Computed values

rev-vdW-DF2 predicts that the band of the antisymmetric C-H stretch of CH3 bonded to C (the highest in wavenumber of 3 such; 2 modes per cell) at the reacting site after the step ZnEt2 → ZnEt* + Et* on clean (111) surface of rhodium (slab model with a cell area of 1.0 nm²) (remark: not checked against measurements; the product may have lower forms) has an infrared intensity (per cell, field normal to the surface) of 12 km/mol.

PBEsol predicts that the band of the bend of OH bonded to Si and Zn (one mode per cell) at the reacting site before the step Zn-O-H* + Hf(NMe2)4 → Zn-O-Hf(NMe2)3* + HNMe2 (earlier: ZnMe2 binds at O-H and loses Me as CH4, then H2O replaces the grafted group's Me with OH, releasing CH4) on low-cristobalite SiO2(101) (single-silanol coverage: 4.9 nm⁻²) (slab model with a cell area of 1.6 nm²) (remark: not checked against measurements; rough, from few k-points) has an infrared intensity (per cell, summed over both in-plane directions) of 91 km/mol.

r2SCAN+rVV10 predicts that the band of the rock of NH2 bonded to Si (3 modes per cell) at the reacting site before the step N-H* + SiMe3(NMe2) → N-SiMe3* + HNMe2 on Si(100)-(2×1), with one NH2 and one H on each dimer, and every NH2 on the same side of the row (1.2 nm² cell) (remark: not checked against measurements) has an infrared intensity (per cell, field normal to the surface) of 0.0 km/mol.

rev-vdW-DF2 predicts that the band of the skeletal bend at CH bonded to two C and Ir (mixed with the symmetric Ir-C stretch of CH bonded to two C and Ir; the 4th highest in wavenumber of 4 such; 2 modes per cell) at the reacting site after the step RuCp2 → Ru(C5H5)* + C5H5* on clean (111) surface of iridium (slab model with a cell area of 1.0 nm²) (remark: not checked against measurements; the product may have lower forms) has an infrared intensity (per cell, field normal to the surface) of 0.0 km/mol.

rev-vdW-DF2 gives the band of the rock of CH3 bonded to C (mixed with the O-C stretch of CH bonded to two C and O; the 2nd highest in wavenumber of 4 such; one mode per cell) at the reacting site after the step AlMe2(OiPr) → AlMe(OiPr)* + Me* on clean (0001) surface of ruthenium (slab model with a cell area of 1.0 nm²) (remark: not checked against measurements; the product may have lower forms) an infrared intensity (per cell, field normal to the surface) of 8.6 km/mol.

r2SCAN+rVV10 gives the band of the symmetric C-H stretch of CH2 bonded to C and S (one mode per cell) at the reacting site after the step EtSH → SEt* + H* (EtSH dissociates at a bond to H) on clean (110) surface of tungsten (slab model with a cell area of 1.1 nm²) (remark: not checked against measurements; the product may have lower forms) an infrared intensity (per cell, field normal to the surface) of 1.4 km/mol.

PBEsol gives the band of the Hf-N stretch of NH2 bonded to Hf (the higher in wavenumber of 2 such; one mode per cell) at the reacting site after the step N-HfCl2(NH2)* + NH3 → N-HfCl(NH2)2* + HCl (earlier: HfCl4 binds at N-H and loses Cl as HCl, then NH3 replaces the grafted group's Cl with NH2, releasing HCl) on NH2/NH-terminated β-Si3N4(0001) (6.0 NH2 nm⁻², 6.0 NH nm⁻²) (slab model with a cell area of 1.5 nm²) (remark: not checked against measurements; the product may have lower forms; less sure, as it couples to atoms that were held) an infrared intensity (per cell, field normal to the surface) of 3.1 km/mol.

PBEsol predicts that the band of the Zn-O stretch of O bonded to Mo and Zn (2 modes per cell) at the reacting site after the step O-H* + MoO2Cl2 → O-MoO2Cl* + HCl on OH-terminated wurtzite ZnO(0001) (5.6 bridging OH nm⁻²) (slab model with a cell area of 1.1 nm²) (remark: not checked against measurements; the slab has an unscreened polarization field; the product may have lower forms; rough, from few k-points) has an infrared intensity (per cell, summed over both in-plane directions) of 29 km/mol.

PBEsol gives the band of the bend of OH bonded to two Hf (the 3rd highest in wavenumber of 3 such; one mode per cell) at the reacting site after the step O-H* + HfBr4 → O-HfBr3* + HBr on hydroxylated (-111) face of monoclinic-phase HfO2 with singly coordinated OH at 2.3 nm⁻² and bridging OH at 2.3 nm⁻² (slab model with a cell area of 1.3 nm²) (remark: not checked against measurements; the product may have lower forms) an infrared intensity (per cell, field normal to the surface) of 67 km/mol.

PBEsol predicts that the band of the wag of BH2 bonded to two Si (one mode per cell) at the reacting site after the step B2H6(g) → BH3* + BH3(g) (at the two atoms of one dimer (bare Si and bare Si)) on Si0.25Ge0.75(001)(2×1) with chemisorbed H on all spectator sites (slab model with a cell area of 2.5 nm²) (remark: not checked against measurements; the product may have lower forms) has an infrared intensity (per cell, field normal to the surface) of 0.8 km/mol.

PBEsol gives the band of the Al-N stretch of NH2 bonded to Al and Hf (2 modes per cell) at the reacting site after the step N-H* + N-Hf(NH2)3* → (N)2Hf(NH2)2* + NH3 (earlier: HfCl4 binds at N-H and loses Cl as HCl, then NH3 replaces the grafted group's Cl with NH2, releasing HCl (three times)) on AlN(10-10) with 1 ML NH2 atop surface Al and 1 ML H atop surface N (one per site) (slab model with a cell area of 0.9 nm²) (remark: not checked against measurements; the product may have lower forms) an infrared intensity (per cell, field normal to the surface) of 7.9 km/mol.

r2SCAN+rVV10 gives the band of the Al-O stretch of OH bonded to Al (mixed with the antisymmetric Al-O stretch of OH bonded to three Al; the 3rd highest in wavenumber of 3 such; one mode per cell) on amorphous Al2O3 with 7.2 OH per nm² (1.1 nm² cell) (remark: not checked against measurements; one small patch, and a learned potential made the glass; less sure, as it couples to atoms that were held) an infrared intensity (per cell, field normal to the surface) of 58 km/mol.